DFT-LDA run on AlB5N6 (Cm), at 4 GPa finished: cell length a = 13.76 angstrom, cell parameter along the b axis = 2.605 angstrom, lattice parameter c = 4.285 angstrom, calculated density = 3.570 g/cc, mean NN distance = 1.562 angstrom, shortest N–neighbor distance in the first coordination shell = 1.484 angstrom